Al3MoTi2 (space group Cmmm), (100) facet, film thickness 6.1 Å by EAM (force field) -> surface energy 1.3 J/m2